Calculated properties

tetragonal RhPt4 (110) surface (I4/m, tetragonal), 4.4-Å-thick slab
functional: SOGGA
remark: doubtful: it includes the strain energy of another functional's geometry
surface energy: 2.72 J/m²

tetragonal Ta8Ir (110) surface (I4/mmm, tetragonal), 20.5-Å-thick slab
functional: HSE
work function: 4.95 eV

HgGaTeI, neutral Hg antisite on the I site in a sheet, 36 atoms/cell
functional: r2SCAN+D4
calculated widest gap near the Fermi level: 2.001 eV
calculated gap between filled and empty levels: 0.000 eV

rhombohedral HgIn4P4S (11-20) surface (R3m, rhombohedral), 8.3-Å-thick slab
functional: N12-SX
ionization energy: 5.75 eV

tetragonal CsMg4As3 (P4/mmm, tetragonal), neutral As vacancy defect (8-fold site), 32 atoms/cell
functional: r²SCAN
remark: doubtful
calculated widest gap near the Fermi level: 0.507 eV

KMnCl3 (P4/mbm), (100) surface, 10.3 Å film
functional: SCAN+rVV10
remark: not the ground state
ionization energy: 5.90 eV

monoclinic Cu11Ga3 (Pm, monoclinic), Cd substitutional on Ga (site 1 of 2), 1 out of 6
functional: r²SCAN
density of states within about 0.4 eV of the Fermi level: 0.284 states/eV per atom

MoWTe4 (Pmn21)
functional: PBEsol+DMFT
calculated band gap: 0.00 eV